Computed values

Crystal & Method & Remark & Theoretical energy gap of the bottom layer [eV] & Theoretical energy gap of the top layer [eV] \\
\hline
MgBr$_2$/In2Se3-tet van der Waals heterostructure & HSE06 with r²SCAN's spin-orbit shift & - & 1.50 & 5.90 \\
PtTeSe/HfS$_2$ van der Waals heterostructure & HSE06 with r²SCAN's spin-orbit shift & - & 2.01 & 1.13 \\
WS$_2$/PtTe$_2$ van der Waals heterostructure & HSE06 with r²SCAN's spin-orbit shift & - & 0.646 & 2.04 \\
PtSe$_2$/MoSTe van der Waals heterostructure & HSE06 with r²SCAN's spin-orbit shift & - & 1.49 & 1.74 \\
LaOCl/GeI$_2$ van der Waals heterostructure & HSE06 with r²SCAN's spin-orbit shift & - & 2.66 & 5.90 \\
MoSe$_2$/PdSe$_2$ van der Waals heterostructure & HSE06 with r²SCAN's spin-orbit shift & - & 2.25 & 1.79 \\
ZrNBr on HfNBr & HSE06 with r²SCAN's spin-orbit shift & - & 2.97 & 2.58 \\
Sb$_2$Te$_3$/MoTe$_2$ van der Waals heterostructure & HSE06 with r²SCAN's spin-orbit shift & - & 1.37 & 0.718 \\
SnSe$_2$/HfS$_2$ van der Waals heterostructure & HSE06 with r²SCAN's spin-orbit shift & - & 2.01 & 1.45 \\
TiNBr on BiOI & HSE06 with r²SCAN's spin-orbit shift & - & 2.01 & 1.60 \\
WSSe on WSeTe & HSE06 with r²SCAN's spin-orbit shift & - & 1.49 & 1.90 \\
PtSTe on Mo0.25W0.75S2 & HSE06 with r²SCAN's spin-orbit shift & - & 2.05 & 1.23 \\
Mo$_{0.25}$W$_{0.75}$Se$_2$/PtTeS van der Waals heterostructure & HSE06 with r²SCAN's spin-orbit shift & unreliable, as it has next to no gap & 1.23 & 1.74 \\
PtTe$_2$/PtS$_2$ van der Waals heterostructure & HSE06 with r²SCAN's spin-orbit shift & - & 2.62 & 0.646 \\
WTe$_2$/MoSTe van der Waals heterostructure & HSE06 with r²SCAN's spin-orbit shift & - & 1.49 & 1.14 \\
ZrS$_2$/HfNBr van der Waals heterostructure & HSE06 with r²SCAN's spin-orbit shift & - & 2.97 & 1.98 \\